{"compound": "2H-gold", "system": "(11-20)-plane biaxial strain: +1.6%, cell clamped out of plane", "method": "PBEsol+SOC", "remark": "doubtful", "density of states within about 0.2 eV of the Fermi level [states/eV per atom]": 0.347}
{"compound": "Ca-Hf-Li-Sn compound CaHfLi2Sn4", "space_group": "P4/mmm", "system": "cell parameters taken from CaHfAg2Sn4", "method": "PBEsol", "remark": "doubtful", "density of states within about 0.2 eV of the Fermi level [states/eV per atom]": 0.391}
{"compound": "AgInO2", "space_group": "R-3m", "system": "on the lattice of NaInO2", "method": "LDA", "remark": "doubtful", "density of states within about 0.2 eV of the Fermi level [states/eV per atom]": 0.101}
{"compound": "Nb-Mo-Ru compound Nb3MoRu4", "space_group": "Pmmm", "system": "P = 10 GPa", "method": "r2SCAN", "density of states within about 0.2 eV of the Fermi level [states/eV per atom]": 1.090}
{"compound": "V-W compound V3W", "space_group": "Fm-3m", "method": "r2SCAN", "density of states within about 0.2 eV of the Fermi level [states/eV per atom]": 1.341, "mean Fermi velocity [10⁵ m/s]": 4.443}
{"compound": "IrSi2 (iridium silicide)", "space_group": "Fm-3m", "system": "under uniaxial strain of -2.4% in the [001] direction", "method": "WC", "density of states within about 0.2 eV of the Fermi level [states/eV per atom]": 0.339, "mean Fermi velocity [10⁵ m/s]": 8.084}
{"compound": "Pt-Cu compound PtCu5", "space_group": "Cmmm", "system": "under uniaxial strain of -2% in the [001] direction", "method": "rev-vdW-DF2", "density of states within about 0.2 eV of the Fermi level [states/eV per atom]": 0.316}
{"compound": "LiLu2Pt", "space_group": "Fm-3m", "system": "on the lattice of LiSc2Pt", "method": "r2SCAN", "density of states within about 0.2 eV of the Fermi level [states/eV per atom]": 0.562, "mean Fermi velocity [10⁵ m/s]": 3.323}
{"compound": "Mg4PbP2Sb2", "space_group": "P4/mmm", "system": "cell parameters taken from Mg4PbP2As2", "method": "PBEsol", "density of states within about 0.2 eV of the Fermi level [states/eV per atom]": 0.535}
{"compound": "CoFe", "space_group": "R-3m", "method": "AM05", "density of states within about 0.2 eV of the Fermi level [states/eV per atom]": 1.286, "mean Fermi velocity [10⁵ m/s]": 2.653, "spin polarisation near the Fermi level [%]": -36.57, "largest spin moment on one atom [μB]": 2.337, "measured": "CoFe (CuZn type, Pm-3m): ordered moment = 3 μB (for Fe, ordered state)"}
{"compound": "Pd-Pt compound PdPt3", "space_group": "R-3m", "system": "cell parameters taken from PdNi3", "method": "PW91", "density of states within about 0.2 eV of the Fermi level [states/eV per atom]": 1.171, "mean Fermi velocity [10⁵ m/s]": 5.327}
{"compound": "Sc2Hf3C4P", "space_group": "R3m", "method": "PBEsol", "density of states within about 0.2 eV of the Fermi level [states/eV per atom]": 0.261}
{"compound": "Pd3Cu3Si2", "space_group": "Pmmm", "method": "BLYP", "density of states within about 0.2 eV of the Fermi level [states/eV per atom]": 0.558}
{"compound": "CoNiSnS4 (cobalt nickel tin sulfide)", "space_group": "Cm", "method": "PBEsol", "density of states within about 0.2 eV of the Fermi level [states/eV per atom]": 0.400}
{"compound": "Hf2W2C3 (hafnium tungsten carbide)", "space_group": "R-3m", "method": "WC", "density of states within about 0.2 eV of the Fermi level [states/eV per atom]": 0.473}
{"compound": "VTiC2 (vanadium titanium carbide)", "space_group": "P-6m2", "method": "r2SCAN", "density of states within about 0.2 eV of the Fermi level [states/eV per atom]": 0.474, "mean Fermi velocity [10⁵ m/s]": 4.309}